Computed values

Ba5Co5O13Cl [C2/m] / r2SCAN+U / electron effective mass 11.00 m_e